Computed values

HSE06 (partly with r2SCAN force constants) + T-matrix and Boltzmann transport predicts that Bi substituting for Si in 4H-SiC (4H phase, 1×10²⁰ cm⁻³ defects on Si h sites, charge state +1, without free-carrier scattering) (remark: the same calculation in r2SCAN missed its lab check on dopants that give free carriers; the defect's scattering is probably a little low; from a small supercell, whose images affect the defect strongly) has a mean phonon-defect scattering rate from the force-constant change alone (2 THz) of 0.034 ns⁻¹, a mean phonon-defect scattering rate from the force-constant change alone (3 THz) of 0.22 ns⁻¹, a mean phonon-defect scattering rate from the force-constant change alone (4 THz) of 0.94 ns⁻¹, a mean phonon-defect scattering rate from the force-constant change alone (6 THz) of 10 ns⁻¹, a mean phonon-defect scattering rate from the force-constant change alone (8 THz) of 82 ns⁻¹ and a mean phonon-defect scattering rate from the force-constant change alone (12 THz) of 32 ns⁻¹.
HSE06 (partly with r2SCAN force constants) + T-matrix and Boltzmann transport predicts that Be substituting for Ga in β-Ga2O3 [#12] (Ga_tet site, -1 charge state, n_def = 1×10²⁰ cm⁻³, scattering by free carriers not included) (remark: the same calculation in r2SCAN missed its lab check on dopants that give free carriers; the defect's scattering is probably a little low; the change in the bonds probably reaches beyond the atoms calculated; the longest shear waves are probably too slow) has a mean phonon-defect scattering rate from the force-constant change alone (1 THz) of 0.072 ns⁻¹.